{"formula": "L21 AlCo2Nb", "case": "neutral aluminum vacancy (VAl), 32-atom supercell, referenced to the pure elements", "xc": "PBEsol", "energy of formation [eV]": 3.61}
{"formula": "Al2As3Ga2Sb", "sg": "Cmm2", "case": "neutral arsenic vacancy (VAs) (site 2 of 2), 32-atom supercell, referenced to the pure elements", "xc": "HSE06", "remark": "doubtful: it includes the strain energy of another functional's geometry", "energy of formation [eV]": 3.78}
{"formula": "AuCa2CuP2", "sg": "P-6m2", "case": "neutral antisite gold on the calcium sublattice (AuCa), 24-atom supercell, referenced to the pure elements", "xc": "PET-OMAD-S (machine-learned potential)", "energy of formation [eV]": 3.47}
{"formula": "Co5NiSe8", "sg": "I-4m2", "case": "neutral cobalt vacancy (VCo) (6-fold site), 28-atom supercell, referenced to the pure elements", "xc": "r2SCAN", "energy of formation [eV]": 1.60}
{"formula": "S4Se2TiZr2", "sg": "Cm", "case": "neutral sulfur vacancy (VS) (site 4 of 4), 36-atom supercell, referenced to the pure elements", "xc": "rVV10", "remark": "doubtful: it relaxed to a cell whose proportions differ from the given one's by over 8%", "energy of formation [eV]": 3.02}
{"formula": "Pd2SiY", "sg": "P63/mmc", "case": "neutral silicon vacancy (VSi), 32-atom supercell, referenced to the pure elements", "xc": "PET-MAD-S 1.6 (machine-learned potential)", "energy of formation [eV]": 2.50}
{"formula": "AgAu5Sb", "sg": "P4/mmm", "case": "neutral silver vacancy (VAg), 28-atom supercell, referenced to the pure elements", "xc": "HSE06", "remark": "doubtful: it includes the strain energy of another functional's geometry", "energy of formation [eV]": 0.71}
{"formula": "Al6CuNiPt2", "sg": "P3m1", "case": "neutral platinum interstitial (Pt_i), 30-atom supercell, referenced to the pure elements", "xc": "r2SCAN+SOC", "energy of formation [eV]": -1.65}